At the r2SCAN+rVV10 with HSE06 band edges level, a film of 3C-Ag(111) on antifluorite K2Te(111) (remark: this method failed a lab check: a barrier's change between two metals on one substrate) shows an n-type Schottky barrier height of 0.922 eV and a p-type Schottky barrier height of 1.86 eV.
According to r2SCAN+rVV10 with HSE06 band edges, a film of α-Co2Si(100) on orthorhombic Gd3GaO6(110) (remark: this method failed a lab check: a barrier's change between two metals on one substrate; 4f levels left out) has an n-type Schottky barrier height of 1.65 eV and a p-type Schottky barrier height of 3.68 eV.